{"compound": "rhombohedral Hf2Zr2CN3(11-20) slab", "space_group": "No. 160", "system": "4.8 Å film", "method": "DFT (PBE)", "density of states N(E) averaged over approximately EF ± 0.2 eV [states/eV per atom]": 0.538}
{"compound": "CoSi2", "system": "(110) film, about 11 Å thick, with Pt for the outermost Si", "method": "RPBE", "density of states N(E) averaged over approximately EF ± 0.2 eV [states/eV per atom]": 0.614}